Simulation summary

According to DD-r2SCAN, a N interstitial defect in monoclinic hafnium oxide (space group P2₁/c) (μ_tot(q = -2) = 1 μB, μ_tot(q = -3) = 0 μB) (remark: one charge is never the lowest (negative U); the same atoms are lower as another defect; the carrier changes its orbital on the way; the host also self-traps holes; such barriers missed their lab check, and real ones can be far lower) has a hole capture barrier from Marcus theory (initial charge state -3) of 0.39 eV.

At the r²SCAN level, a Ti interstitial defect in β-silicon nitride (μ_tot(q = +1) = 3 μB, μ_tot(q = 0) = 2 μB) (remark: one charge is never the lowest (negative U); the carrier changes its orbital on the way; such barriers missed their lab check, and real ones can be far lower) shows an Eb (Marcus), electron capture, q = +1 of 0.01 eV.

At the DD-r2SCAN level, a Mn substitutional in diamond-cubic germanium (space group Fd-3m) (μ_tot(q = 0) = 3 μB, μ_tot(q = -1) = 4 μB) (remark: may be a broken-symmetry spin state; depends on the cell's size; such barriers missed their lab check, and real ones can be far lower) shows an Eb (Marcus), electron capture, q = 0 of 1.29 eV and a hole capture barrier from Marcus theory (initial charge state -1) of 0.21 eV.

At the DD-r2SCAN level, a Hg-on-Zr substitution in m-zirconia (total magnetic moment 0 μB for q = 0 and 1 μB for q = -1, metastable configuration at q = -1) (remark: one charge is never the lowest (negative U); one vibration describes it poorly; such barriers missed their lab check, and real ones can be far lower) shows an Eb (Marcus), electron capture, q = 0 of 0.00 eV.

According to DD-r2SCAN, a vacancy of Ga in wurtzite GaN (space group P63mc) (net spin 0 μB at charge +1 and 1 μB at charge 0, in a metastable form at charge 0) (remark: the spin is unsure; may be a broken-symmetry spin state; other motions may carry the capture; such barriers missed their lab check, and real ones can be far lower) has an Eb (Marcus), electron capture, q = +1 of 1.65 eV.

At the r²SCAN level, a Be-on-In substitution in c-indium oxide (In site with 6 O ligands, mean bond length 2.19 Å, net spin moment 1 μB when the charge is 0 and 0 μB when it is -1) (remark: the same atoms are lower as another defect; from an extrapolated curve; such barriers missed their lab check, and real ones can be far lower) shows an Eb (Marcus), electron capture, q = 0 of 0.08 eV.

At the DD-r2SCAN level, a Si vacancy next to a Li interstitial defect in silicon-I (μ_tot(q = 0) = 3 μB, μ_tot(q = -1) = 2 μB) (remark: the spin is unsure; the carrier changes its orbital on the way; such barriers missed their lab check, and real ones can be far lower) shows an Eb (Marcus), electron capture, q = 0 of 0.13 eV and a hole capture barrier from Marcus theory (initial charge state -1) of 0.41 eV.

According to HISS, an Ir-on-Si substitution in 4H-silicon carbide (space group P6₃mc) (at a hexagonal (h) Si lattice site, total spin moment 1 μB in the 0 charge state and 2 μB in the -1 charge state) (remark: such barriers missed their lab check, and real ones can be far lower) has an Eb (Marcus), electron capture, q = 0 of 0.46 eV.

According to r²SCAN, a Br-on-O substitution in α-alumina (total magnetic moment 1 μB for q = +2 and 0 μB for q = +1, metastable configuration at q = +2) (remark: one charge is never the lowest (negative U); one charge would lose its carrier to a band; from an extrapolated curve; such barriers missed their lab check, and real ones can be far lower) has a hole capture barrier from Marcus theory (initial charge state +1) of 0.40 eV.

At the r²SCAN level, a vacant Al site in wurtzite aluminum nitride (total magnetic moment 1 μB for q = -2 and 0 μB for q = -3, metastable configuration at q = -2) (remark: other motions may carry the capture; the carrier moves to other atoms on the way, and a lower barrier may exist; such barriers missed their lab check, and real ones can be far lower) shows a hole capture barrier from Marcus theory (initial charge state -3) of 1.36 eV.

According to HSE, an Au interstitial defect in alpha-quartz silica (space group P3₂21) (μ_tot(q = +1) = 0 μB, μ_tot(q = 0) = 1 μB) (remark: one charge is never the lowest (negative U); such barriers missed their lab check, and real ones can be far lower) has an Eb (Marcus), electron capture, q = +1 of 0.09 eV and a hole capture barrier from Marcus theory (initial charge state 0) of 1.48 eV.

At the HSE level, a vacant O site in monoclinic gallium oxide (at the O site with 3 Ga neighbors (average distance 1.91 Å), spin moment 1 μB in the +1 charge state and 0 μB in the 0 charge state, with the 0 charge state in a metastable structure) (remark: one charge is never the lowest (negative U); such barriers missed their lab check, and real ones can be far lower) shows an Eb (Marcus), electron capture, q = +1 of 0.00 eV.

At the r²SCAN level, Zn on La's site in hexagonal La2O3 (space group P-3m1) (net spin 0 μB at charge -1 and 1 μB at charge -2) (remark: one charge is never the lowest (negative U); one vibration describes it poorly; the host also self-traps holes; from an extrapolated curve; such barriers missed their lab check, and real ones can be far lower) shows a hole capture barrier from Marcus theory (initial charge state -2) of 1.66 eV.

According to r²SCAN, a Sn-on-Zn substitution in zinc-blende ZnS (space group F-43m) (μ_tot(q = +1) = 1 μB, μ_tot(q = 0) = 0 μB) (remark: such barriers missed their lab check, and real ones can be far lower) has an Eb (Marcus), electron capture, q = +1 of 0.32 eV, a classical hole trapping barrier from configuration-coordinate potential energy curves, defect charge 0 before capture of 0.48 eV and a hole capture barrier from Marcus theory (initial charge state 0) of 0.33 eV.

According to r²SCAN, a F interstitial defect next to a H interstitial defect in monoclinic IGZO (InGaZnO₄) (space group P2/m) (cation-ordered structure, total magnetic moment 1 μB for q = +1 and 0 μB for q = 0) (remark: the same atoms are lower as another defect; one charge would lose its carrier to a band; the carrier changes its orbital on the way; from an extrapolated curve; such barriers missed their lab check, and real ones can be far lower) has an Eb (Marcus), electron capture, q = +1 of 0.23 eV, a classical hole trapping barrier from configuration-coordinate potential energy curves, defect charge 0 before capture of 0.32 eV and a hole capture barrier from Marcus theory (initial charge state 0) of 0.33 eV.

At the r²SCAN level, an Ir interstitial defect in zinc-blende gallium arsenide (space group F-43m) (μ_tot(q = 0) = 1 μB, μ_tot(q = -1) = 0 μB) (remark: other motions may carry the capture; such barriers missed their lab check, and real ones can be far lower) shows a hole capture barrier from Marcus theory (initial charge state -1) of 0.41 eV.

At the DD-r2SCAN level, a C-on-Si substitution next to a vacant Si site in zinc-blende Si₀.₅Ge₀.₅ (space group F-43m) (alloy with ordered site occupancy, spin-only moment 1 μ_B at charge state +1, 0 μ_B at charge state 0) (remark: the same atoms are lower as another defect; the spin is unsure; may be a broken-symmetry spin state; such barriers missed their lab check, and real ones can be far lower) shows a hole capture barrier from Marcus theory (initial charge state 0) of 0.00 eV.